Calculated properties

We ran a mean-field microkinetic model on rev-vdW-DF2 (worse than guessing on published processes) on the EBCHDRu/O<sub>3</sub> thermal ALD process for Ru on Ru(10-15) (doses: 10 Pa for 2 s then 100 Pa for 10 s, with 5 s purges, PhEt: ethylbenzene, chd: 1,3-cyclohexadiene) (remark: this model missed its lab check; every site acts as a step edge in the model; the precursor already loosens a ligand as it lands; the model has no sink for the precursor's carbon, so any that stays limits growth; saturation is unsure, as dense layers rebuild the surface; unlimited, CVD-like growth from an endless supply of gas) and found that its net per-cycle Ru growth at 300 °C is 290 atoms/nm².
We ran HSE06 on substitutional lithium on the indium site (LiIn) in cubic In<sub>3</sub>AlAs<sub>4</sub> (space group P-43m) (alloy with an ordered atomic arrangement) and found that its max. stable charge state q is 0.00 e and its minimum stable charge q<sub>min</sub> is -2 e.
We ran r2SCAN on a defect pair of substitutional strontium on the hafnium site and a missing oxygen atom (SrHf–VO) in HfZrO<sub>4</sub> (space group Pc) (polar orthorhombic phase, alternating Hf/Zr (001) layers, charge state -2, O site coordinated by 2 Hf (2.04–2.13 Å) and 1 Zr (2.17 Å)) (remark: such values missed their lab check) and found that its initial-state O 1s core-level binding energy shift relative to the pristine crystal for an atom 2.4 Å from the defect center is -0.69 eV, its initial-state O 1s core-level binding energy shift relative to the pristine crystal for an atom 2.6 Å from the defect center is -0.56 eV, its initial-state O 1s ΔBE referenced to the defect-free host (1 atom, distance to defect center 2.7 Å, algebraic minimum over 2 nonequivalent sites at that distance) is -0.66 eV, its initial-state O 1s core-level binding energy shift relative to the pristine crystal for an atom 2.7 Å from the defect center (higher value of 2 inequivalent site types at that distance) is -0.10 eV, its initial-state O 1s core-level binding energy shift relative to the pristine crystal for an atom 2.9 Å from the defect center is -0.70 eV and its initial-state O 1s core-level binding energy shift relative to the pristine crystal for an atom 3.0 Å from the defect center is -0.06 eV.
When the Σ99 (771)[1-10] symmetric tilt grain boundary in fcc Cu (0 K tensile test along the boundary normal without Poisson contraction, 66-site bicrystal, smallest width 2.5 Å, boundary separation 12 Å, cutoff energy 450 eV, strain referenced to the pristine bicrystal length, tensile positive) is calculated with PBEsol (remark: a lower structure of the boundary exists; not fully relaxed; a rearranged structure's, as it has already given way in part), the normal stress σ<sub>n</sub> (ε = 22.5%) is 15.1 GPa, the normal stress σ<sub>n</sub> (ε = 24%) is 15.9 GPa, the normal stress σ<sub>n</sub> (ε = 27%) is 15.6 GPa and the normal stress σ<sub>n</sub> (ε = 30%) is 15.4 GPa.
We ran HSE06 on substitutional chromium on the aluminum site (CrAl) in AlN (overall spin moment 3 μB when the defect charge is 0, 4 μB when it is -1) (remark: such values missed their lab check) and found that its emission FWHM at 0 K for electron capture in charge state 0 is 0.60 eV and its 0 K emission peak width (FWHM) for capture of a VBM hole by the -1 charge state is 0.59 eV.
We ran DD-RSH-CAM on substitutional cadmium on the germanium site (CdGe) in α-quartz GeO<sub>2</sub> (space group P3<sub>1</sub>21) (remark: a charge may not be stable) and found that its emission FWHM at 300 K for electron capture in charge state 0 is 0.79 eV.
We ran optB88-vdW//rev-vdW-DF2 on CH<sub>3</sub>NH(ads) → CH<sub>2</sub>NH(ads) + H(ads) on the Pt(111) surface (remark: not checked against measurements) and found that its Δ<sub>r</sub>E for separately adsorbed species is -0.10 eV.
When the band of the antisymmetric Ru-C stretch of CH bonded to two C and Ru (one mode per cell) at the reacting site after the step O-H* + Ru(EtCp)(dmpd) → O-Ru(EtCp)* + Hdmpd (dmpd = 2,4-dimethylpentadienyl) on OH-terminated α-cristobalite SiO<sub>2</sub>(101) with 4.9 single Si-OH groups per nm² (in-plane cell area of 1.6 nm²) is calculated with PBEsol (remark: the product may have lower forms), the average length of the stretching bonds is 2.084 angstrom.
When a C atom (bonded to H and 2 C, and to Zn of the surface) of intact adsorbed acetylacetone (enol) on hydroxyl-terminated wurtzite ZnO(0001) with bridging OH at a surface density of 5.6 nm⁻² (0.92 nm⁻² coverage) is calculated with r2SCAN on r2SCAN+rVV10 geometries (remark: the slab has an unscreened polarization field; at best metastable, as a reacted form is lower; a bond of the surface opens), the Bader atomic charge q(C) in the electronic ground state is -0.18 e, the Bader charge on C in the core-hole state, including the charge of the hole is -1.19 e and the gain in QTAIM electron population of the adsorbate due to the core hole (exaggerates the charge transfer) is 0.33.
When a Ga vacancy near the interface of pseudomorphic Al0.25Ga0.75N on GaN(0001) (1.0 Å into the Al0.25Ga0.75N from interface 2, the N face, (000-1), of GaN against Al0.25Ga0.75N, at a site bonded to 4 N) is calculated with r2SCAN (remark: one site in one model; one charge is only metastable; the defect moves or rebonds away from this site; a broken-symmetry spin state; the same calculation in HSE06 missed its lab check), the thermodynamic charge transition level ε(+2/+1) referenced to the GaN valence band maximum is -0.36 eV.
When oxygen-vacancy–fluorine complex near the interface of an amorphous ZrO<sub>2</sub> film on amorphous Al<sub>2</sub>O<sub>3</sub> (a-Al<sub>2</sub>O<sub>3</sub> side of interface 1, d = 0.1 Å) is calculated with TASK (remark: one site in one model; one charge is only metastable; the glass itself may hold the carrier; includes a wider rearrangement of the stack; involves a charge at which the stack's own anions bond to each other; the same calculation in HSE06 missed its lab check), the (+3/+2) charge transition level above the VBM of amorphous ZrO<sub>2</sub> is -0.47 eV.
We ran PBEsol on HSE06 geometries on Rh on Mg's site in MgO (space group Fm-3m) (charge 0, spin 1/2, about D4h symmetry, nucleus: Mg with 6 O at 2.09 to 2.10 Å, 4.22 Å from the atom with the most spin, mean of 4 alike) (remark: the isotropic part lacks core polarization) and found that its isotropic HFCC of magnesium-25 is -0.94 MHz and its axial component b of the ²⁵Mg hyperfine tensor (A<sub>∥</sub> = A<sub>iso</sub> + 2b) is -0.10 MHz.
When the corner-site SiH-Si bond of a Si10 cluster model of H-terminated Si(111), oxidized in water by a H<sub>2</sub>O<sub>2</sub> + HF mixture (3 extra waters included explicitly, relative to the preassociated etchant at 1 M, single-step oxidation path) is calculated with ωB97M-V/C-PCM//B3LYP-D4 (remark: this method missed its lab check; the change with temperature is unreliable), the decadic logarithm of the Eyring–Polanyi rate per bond in s⁻¹ at 80 °C with the pre-formed etchant complex at 1 mol dm⁻³ is -10.3.
When a cluster of 3 Ta atoms on the bare RuAl(110) surface (lowest-lying isomer found, unreacted with the support) is calculated with r2SCAN+rVV10 (remark: this method missed its lab check; the program warned about an electronic state; the slab's magnetism may be an artefact), the energy gain per atom on clustering of isolated adatoms (positive if clustering is favourable) is -0.08 eV, the single-atom removal energy, referenced to an isolated adatom on the surface is 0.29 eV, the E/atom above the bulk metal is 0.84 eV and the average energy per atom needed to remove all atoms of the cluster from the surface to vacuum as free atoms is 7.46 eV.
We ran one-shot HSE06 on r2SCAN+rVV10 orbitals and geometries on a free-standing ZrO<sub>2</sub> slab (parent phase: monoclinic P21/c, orientation: (001), cation layers: 6) (2×1 cell, bare faces, 2 neodymium in place of zirconium and 1 oxygen vacancy per 54 Å² cell, dopants in the first cation layer from the surface) (remark: the same calculation in r2SCAN+rVV10 missed its lab check; includes a lasting rearrangement of the host; the doped film is only metastable with the dopants in the middle; includes a rearrangement of a face with the dopants in the middle) and found that its segregation energy relative to the film midplane, with E<sub>seg</sub> < 0 meaning segregation is favourable is -0.697 eV per Nd.
When one Cl atom replacing one O atom in amorphous In-Ga oxide (In:Ga atomic ratio 1:5) is calculated with HSE06 (remark: a learned potential made the glass; not checked against measurements; the sites that gave a value needn't be typical), the standard deviation over sites of the Fermi level, counted upwards from the conduction band minimum, at which the ion takes two electrons and parts into a neutral O vacancy and a distant ion (charge +1) is 0.30 eV.
We ran r2SCAN on an O atom (bonded to 2 In and 1 Zn; 2.90 Å from the defect) at an O vacancy (charge 0; the missing O was bonded to 2 In and 2 Zn; nearest metals In at 1.6 Å, Zn at 1.9 Å, In at 2.2 Å, Zn at 2.7 Å and In at 3.8 Å) in amorphous In-Zn oxide (In:Zn = 5:1) (remark: such values missed their lab check; a learned potential made the glass; it may ionize in a larger cell) and found that its ¹⁷O NMR quadrupolar coupling parameter C_Q is 5.10 MHz and its EFG tensor asymmetry is 0.30.
We ran r2SCAN + one-dimensional multiphonon theory with HSE06 coupling on substitutional copper on the silicon site (CuSi) in 3C-SiC (overall spin moment 2 μB when the defect charge is -1, 1 μB when it is -2) (remark: the spin is unsure; such values missed their lab check badly, and real capture can be far faster) and found that its σ<sub>n</sub>(T = 300 K) for direct multiphonon capture of an electron at a defect of charge -1 is 2.9e-17 cm².
When diffusion of the pair of substitutional S and a vacancy on Co sites along the coincidence interface of Si-terminated CoSi2(111) with Ta-terminated WC-type TaN(0001) (matched at 7:12 surface cells, rotated by 10.9°, TaN strained by -2.2% and -2.2%) is calculated with r2SCAN (remark: this method missed its lab check; an idealized interface; the defect's lowest form includes an antisite, and might come apart), the point-defect segregation energy from bulk CoSi<sub>2</sub> (negative if exothermic) is -1.31 eV.
We ran HSE06-D3(BJ) on r2SCAN+rVV10 geometries on one H<sub>2</sub> molecule on free-standing monolayer 1H-MoS<sub>2</sub> with a vacancy of one Mo and all its six S neighbours (remark: r2SCAN+rVV10 missed its lab check on the few such cases measured; the empty opening is metastable; the gas bonds to the opening on its way, and may stay there; the molecule splits and forms again on the way; the molecule can also react with the sheet; partly strain, at r2SCAN+rVV10's lattice constant) and found that its relative energy of the membrane-crossing TS (free gas + sheet = 0) is 0.026 eV and its translocation barrier measured from the physisorption minimum is 0.116 eV.
We ran DD-RSH-CAM on substitutional niobium on the zinc site (NbZn) in ZnSe and found that its shortest Nb–Se separation, defect charge 0 is 2.55 angstrom and its Nb off-site displacement, q = 0 is 0.21 angstrom.
We ran DD-RSH-CAM on substitutional yttrium on the aluminum site (YAl) in MgAl<sub>2</sub>O<sub>4</sub> spinel (space group Fd-3m) and found that its emission FWHM at 300 K for electron capture in charge state +1 is 0.83 eV.
We ran ωB97X-D3(BJ) on the gas-phase reaction Mo((CH3)3CN)2(N(CH3)2)2 + SiH3OH → Mo((CH3)3CNH)((CH3)3CN)(N(CH3)2)2(OSiH3) (second reactant: a molecular model of a lone silanol, in its smallest model; surface modeled: silica) and found that its activation entropy at 298 K and 1 bar relative to the separated reactants on the singlet surface is -195.1 J/(mol K) and its zero-point vibrational energy contribution to the enthalpy of activation from separated reactants along the singlet path is -2.5 kJ mol⁻¹.
We ran r2SCAN+rVV10 on r2SCAN geometries on one impact of a neutral 25 eV Ar atom on Si(100)-(2×1), with one OH and one H on each dimer, and every OH on the same side of the row, after 3.4 exchanges per nm² of OH for Cl (incident along the surface normal, on a trajectory passing 1.39 Å from the Cl atom 1.9 Å above the top and 1.74 Å from the Si atom 0.1 Å below the top, substrate at 0 K) (remark: not checked against measurements; a longer run might end differently; one trajectory, not a mean) and found that its lasting change in total energy on going from the undisturbed target and free incident particle to the relaxed target plus any departed particles at rest is 2.35 eV.
When a surface Hf atom (bonded to 6 O, and to C and Zn of the adsorbate; 1.6 Å below the adsorbate-free surface's top heavy atom) beside intact adsorbed ZnMe2 on hydroxylated monoclinic HfO<sub>2</sub>(-111) surface (2.3 terminal OH/nm², 2.3 bridging OH/nm²) (0.76 nm⁻² coverage) is calculated with HSE06 ΔSCF on r2SCAN+rVV10 geometries (remark: its lab check passed, but had no case like this; less sure for a transition metal in a compound), the XPS chemical shift of Hf 4f7/2 from the substrate component is 0.20 eV.
When an O atom (bonded to 4 Zn; 3.39 Å from the defect) at an O vacancy (charge 0; the missing O was bonded to 4 Zn; nearest metals Zn at 1.6 Å, Zn at 1.8 Å, Zn at 1.9 Å, Zn at 2.1 Å and Zn at 3.5 Å) in amorphous In-Zn oxide (In:Zn = 1:3) is calculated with LAK on r2SCAN geometries (remark: such values missed their lab check; a learned potential made the glass), the ¹⁷O NMR quadrupolar coupling parameter C_Q is -1.05 MHz.
When gaseous SnClI3 (name: chlorotriiodotin) is calculated with binary-encounter-Bethe (BEB) theory on G0W0 levels//ωB97X-D3(BJ) (remark: not checked against measurements), the electron energy at which the ionization cross section peaks is 56 eV.
When a defect pair of substitutional nitrogen on the oxygen site and a missing zinc atom (NO–VZn) in monoclinic InGaZnO<sub>4</sub> (space group P2/m) (cation-ordered model, O sublattice site surrounded by 2 Ga + 2 Zn at 2.03 Å on average, spin moment 0 μB at charge -1 and 1 μB at charge -2, higher-energy local minimum at charge -1) is calculated with DD-r2SCAN (remark: one charge is never the lowest (negative U); a lower electronic state was found; such values missed their lab check), the vertical PL energy, conduction band electron captured by the defect at q = -1 is 2.09 eV, the vertical optical ionization energy, electron to the conduction band, initial charge state -2 is 3.77 eV, the classical (Franck-Condon) emission energy for radiative hole capture at charge -2 is 0.31 eV and the vertical absorption energy for exciting a valence band electron to the defect at charge -1 is 2.00 eV.
When gaseous Sn(nBu)Cl3 (name: butyltrichlorotin) is calculated with binary-encounter-Bethe (BEB) theory on G0W0 levels//ωB97X-D3(BJ) (remark: not checked against measurements), the total EI cross section (100 eV) is 24.0 Å², the total EI cross section (200 eV) is 18.5 Å², the total EI cross section (500 eV) is 10.6 Å² and the total EI cross section (1000 eV) is 6.34 Å².
We ran PBEsol on the Au solute atom at the (110) surface of cubic Mo (space group Im-3m) (stepped (5 4 -1) surface without reconstruction, 11.5 Å terraces, steps parallel to [1-11], one step-edge Mo replaced by Au every 8.1 Å along the step) and found that its Δz above the unrelaxed step-edge atoms is 0.02 angstrom, its signed horizontal distance from the ideal, unrelaxed step edge (downhill positive) is -0.04 angstrom and its closest Au-Mo contact is 2.74 angstrom.
When a wurtzite AlN(0001) film sandwiched between two Pt(111) electrodes under short-circuit boundary conditions (8 cation planes thick, fcc Pt strained to fit the film, abrupt single-domain model, with 1/3 H added for each outermost cation at its top interface, polarized away from the top interface) is calculated with r2SCAN+rVV10 (remark: not checked against measurements; an electrode reconstructed; an electrode reconstructed in the reference capacitor; includes any change in the interface's reconstruction), the interface hydrogenation energy with respect to the stoichiometric interface and H<sub>2</sub> at 0 K, with no corrections applied is -0.70 eV per H added.
We ran B3LYP-D4/C-PCM on the transition structure of aqueous Sn-O bond scission by water in the Sn(OH)<sub>3</sub>-OSn(OH)<sub>3</sub> cluster representing SnO<sub>2</sub> (4 further explicit waters, in pure water, hydrolysis; at this point: Sn-O breaks and H transfer) and found that its Sn(central)–O(leaving) bond length is 2.610 angstrom and its modulus of the imaginary frequency ω<sub>i</sub> is 562 1/cm.